Simulation summary

formula & symmetry & system & functional & result \\
\hline
Ca5Ir3O12 & P-62m & - & r2SCAN+rVV10 & D(E) averaged from about 0.4 eV below to about 0.4 eV above E$_{F}$ 0.493 states/eV per atom \\
Si11C & P3m1 & Ge substituting for C, 1 in 4 & r2SCAN meta-GGA & D(E) averaged from about 0.4 eV below to about 0.4 eV above E$_{F}$ 0.070 states/eV per atom \\
rhombohedral Ba$_{8}$Pt$_{3}$Rh & R$\bar{3}$m & neutral interstitial Ba, 24-atom simulation cell & r2SCAN meta-GGA & D(E) averaged from about 0.4 eV below to about 0.4 eV above E$_{F}$ 0.724 states/eV per atom \\
trigonal Al$_{5}$Co & P$\bar{3}$m1 & substitutional Ga on the Al site (site 2 of 3), 1 out of 20 & GGA-PBEsol & D(E) averaged from about 0.4 eV below to about 0.4 eV above E$_{F}$ 0.514 states/eV per atom; spin polarization near E$_{F}$ -14.46 %; total spin magnetic moment of the cell 2.13 Bohr magnetons; maximum site-projected spin moment 0.562 Bohr magnetons \\